Calculated properties

CdZnGe2O6 (space group R3) was studied in MACE-MPA-0 (machine-learned potential), where its volume equals 11.1 Å³ per atom. Within GGA-PBE, Hf$_{2}$TiMoSi$_{4}$ (space group #47) (at a pressure of 4 GPa) is found to have a volume of 15.6 Å³ per atom. Within GGA-PBE, Fe4C (space group P-43m) is found to have a volume of 11.4 Å³ per atom. Pb$_{2}$ZrSnO$_{6}$ (space group #8) ((001)-plane biaxial strain: +1.2%) was studied in SevenNet-0+D3(BJ) (machine-learned potential), where its volume equals 14.6 Å³ per atom.